Computed values

crystal  symmetry  case  theory  remark  result
CsAlTe₂  C2/c  tellurium-site phosphorus (P(Te)), 1 out of 24  r²SCAN  -  ΔE_sub 1.68 eV
Mo₃GeSi₅  Imm2  (010) face, 9.6 Å thick layer  r²SCAN+SOC  -  calculated band gap Eg 0.00 eV
YbPtSb  F-43m  -  HISS  -  DOS within ~0.2 eV of EF 0.644 states/eV per atom; Fermi-surface average of vF 5.245 10⁵ m/s
Ba₃Hf₂MnO₉  P-3m1  neutral hydrogen interstitial (Hᵢ), vs. pure elements, 30 atoms/cell  PBEsol  -  E_f 0.78 eV
Sc₁₀Ge₃Te₃  P-62m  neutral scandium vacancy (V(Sc)) (next to 2 Ge, 10 Sc and 3 Te), supercell of 32 atoms  r²SCAN  -  DOS within ~0.4 eV of EF 0.815 states/eV per atom
YBi2Cu3O6  C2/m  -  r²SCAN  -  volume per atom 16.5 Å3/atom
HfNbCSn  P63mc  (10-10) surface, 8.4 Å film  mBEEF  doubtful: it includes the strain energy of another functional's geometry  surface energy γ 2.30 J m-2
Mo₅Se₈Te₂  -  two-dimensional crystal  r²SCAN  -  ionisation energy 5.34 eV
ScNbGe  -  (001) film, about 7 Å thick (on the ordered crystal's own axes), with La for the outermost Sc  HISS+SOC  -  calculated band gap Eg 0.00 eV
SrCa₃Mg₄  P4/mmm  neutral calcium vacancy (V(Ca)) (site 1 of 3), supercell of 32 atoms  r²SCAN  -  DOS within ~0.4 eV of EF 0.835 states/eV per atom
Fe₃CoPdNi  Pm  -  GAM  -  DOS within ~0.4 eV of EF 0.895 states/eV per atom; spin polarisation in the vicinity of the Fermi level -71.66 %; maximum local spin moment 2.963 Bohr magnetons
Ca5As4P4  C2/m  (010) surface, 6.0 Å film  r²SCAN  -  surface energy γ 0.68 J m-2